compound  symmetry  system  theory  remark  result
GaAs  -  Ga–C complex (Ga(As)–C(As)), most stable configuration of each charge state  DD-r2SCAN  the spin is unsure  lowest principal value of the elastic dipole tensor for q = +1, E_F = E_VBM (positive = expansive) -11.8 eV; intermediate principal value of the force dipole tensor (elastic dipole, positive for dilation of the crystal) in the +1 charge state, E_F at the valence band top -10.8 eV; most positive principal value of the elastic dipole tensor for charge state +1, Fermi level pinned at the VBM (positive for an expansive defect) -1.5 eV
hexagonal La2O3  -  Hf–Al complex (Hf(La)–Al(La)), most stable configuration of each charge state  DD-r2SCAN  not checked against measurements  lowest principal value of the elastic dipole tensor for q = -1, E_F = E_VBM (positive = expansive) -15.9 eV; intermediate principal value of the force dipole tensor (elastic dipole, positive for dilation of the crystal) in the -1 charge state, E_F at the valence band top -8.8 eV; most positive principal value of the elastic dipole tensor for charge state -1, Fermi level pinned at the VBM (positive for an expansive defect) -1.3 eV
4H-SiC  P63mc  Mg on Si's site next to Mg on Si's site, in its lowest form at each charge  DD-r2SCAN  the spin is unsure; not checked against measurements  lowest principal value of the elastic dipole tensor for q = -1, E_F = E_VBM (positive = expansive) 18.0 eV; intermediate principal value of the force dipole tensor (elastic dipole, positive for dilation of the crystal) in the -1 charge state, E_F at the valence band top 21.9 eV; most positive principal value of the elastic dipole tensor for charge state -1, Fermi level pinned at the VBM (positive for an expansive defect) 27.0 eV
rutile SnO2  P42/mnm  interstitial Au, in the lowest form on its migration path  DFT (r2SCAN)  not checked against measurements  lowest principal value of the elastic dipole tensor for q = +3, E_F = E_VBM (positive = expansive) 12.4 eV; intermediate principal value of the force dipole tensor (elastic dipole, positive for dilation of the crystal) in the +3 charge state, E_F at the valence band top 20.6 eV; most positive principal value of the elastic dipole tensor for charge state +3, Fermi level pinned at the VBM (positive for an expansive defect) 29.3 eV
m-ZrO2  -  Y–Ta complex (Y(Zr)–Ta(Zr)), most stable configuration of each charge state  DD-r2SCAN  not checked against measurements  algebraically smallest eigenvalue of P_ij, the elastic dipole tensor, in the 0 charge state (positive if the crystal expands) 0.1 eV; intermediate principal elastic dipole component, charge 0 (sign convention: positive = expansive) 2.6 eV; largest principal value of the elastic dipole tensor in charge state 0 (positive for lattice expansion) 5.5 eV
CuAu-I ordered In0.5Ga0.5As  #115  vacancy–Be complex (Va(As)–Be(Ga)), alloy with ordered site occupancies, energetically preferred defect structure taken separately for each charge  DFT (r2SCAN)  not checked against measurements  lowest principal value of the elastic dipole tensor for q = +2, E_F = E_VBM (positive = expansive) 1.3 eV; intermediate principal value of the force dipole tensor (elastic dipole, positive for dilation of the crystal) in the +2 charge state, E_F at the valence band top 2.7 eV; most positive principal value of the elastic dipole tensor for charge state +2, Fermi level pinned at the VBM (positive for an expansive defect) 10.8 eV
AlN  -  N–S complex (N(i)–S(N)), most stable configuration of each charge state  DD-r2SCAN  not checked against measurements  algebraically smallest eigenvalue of P_ij, the elastic dipole tensor, in the 0 charge state (positive if the crystal expands) 21.9 eV; intermediate principal elastic dipole component, charge 0 (sign convention: positive = expansive) 22.6 eV; largest principal value of the elastic dipole tensor in charge state 0 (positive for lattice expansion) 33.1 eV
Si  -  Cr–Ga complex (Cr(i)–Ga(Si)), most stable configuration of each charge state  DFT (r2SCAN)  -  lowest principal value of the elastic dipole tensor for q = +1, E_F = E_VBM (positive = expansive) 3.3 eV; intermediate principal value of the force dipole tensor (elastic dipole, positive for dilation of the crystal) in the +1 charge state, E_F at the valence band top 5.8 eV; most positive principal value of the elastic dipole tensor for charge state +1, Fermi level pinned at the VBM (positive for an expansive defect) 8.4 eV
cubic Y2O3  #206  interstitial Sn atom (Sn(i)), in the lowest-energy configuration along its migration path  hybrid DFT (HSE06)  not checked against measurements  lowest principal value of the elastic dipole tensor for q = +4, E_F = E_VBM (positive = expansive) 13.2 eV; intermediate principal value of the force dipole tensor (elastic dipole, positive for dilation of the crystal) in the +4 charge state, E_F at the valence band top 13.2 eV; most positive principal value of the elastic dipole tensor for charge state +4, Fermi level pinned at the VBM (positive for an expansive defect) 15.9 eV
beta-Si3N4  #176  vacancy–Ti complex (Va(N)–Ti(Si)), most stable configuration of each charge state  DD-r2SCAN  not checked against measurements  lowest principal value of the elastic dipole tensor for q = -1, E_F = E_VBM (positive = expansive) 0.0 eV; intermediate principal value of the force dipole tensor (elastic dipole, positive for dilation of the crystal) in the -1 charge state, E_F at the valence band top 7.0 eV; most positive principal value of the elastic dipole tensor for charge state -1, Fermi level pinned at the VBM (positive for an expansive defect) 9.7 eV
α-Al2O3  #167  Si–Ge complex (Si(Al)–Ge(Al)), most stable configuration of each charge state  DFT (r2SCAN)  the pair may not be bound; not checked against measurements  lowest principal value of the elastic dipole tensor for q = +2, E_F = E_VBM (positive = expansive) -5.6 eV; intermediate principal value of the force dipole tensor (elastic dipole, positive for dilation of the crystal) in the +2 charge state, E_F at the valence band top -5.6 eV; most positive principal value of the elastic dipole tensor for charge state +2, Fermi level pinned at the VBM (positive for an expansive defect) 11.1 eV
monoclinic HfO2  #14  Sn–C complex (Sn(Hf)–C(O)), most stable configuration of each charge state  DD-r2SCAN  not checked against measurements  lowest principal value of the elastic dipole tensor for q = +4, E_F = E_VBM (positive = expansive) 2.8 eV; intermediate principal value of the force dipole tensor (elastic dipole, positive for dilation of the crystal) in the +4 charge state, E_F at the valence band top 23.8 eV; most positive principal value of the elastic dipole tensor for charge state +4, Fermi level pinned at the VBM (positive for an expansive defect) 27.9 eV